## cubic RuFe2Ga (F-43m, #216), neutral V_Ru, supercell size: 32 atoms
MGGAC results
density of states within about 0.4 eV of the Fermi energy: 0.691 states/eV per atom
spin polarisation near the Fermi level: -48.79 %
net spin magnetic moment per cell: 47.61 μ_B
largest on-site spin moment: 3.107 μ_B

## L10 TaIr
GGA-PBEsol results
density of states within about 0.4 eV of the Fermi energy: 0.741 states/eV per atom

## U3As4 (I-43d), Sb substituting for As, 1 in 16
GGA-PBEsol results
density of states within about 0.4 eV of the Fermi energy: 2.130 states/eV per atom
spin polarisation near the Fermi level: 75.46 %
net spin magnetic moment per cell: 23.73 μ_B
largest on-site spin moment: 1.762 μ_B

## cubic TiAl3, Cd_Ti, doped with 25% cadmium
LDA results
density of states within about 0.4 eV of the Fermi energy: 0.463 states/eV per atom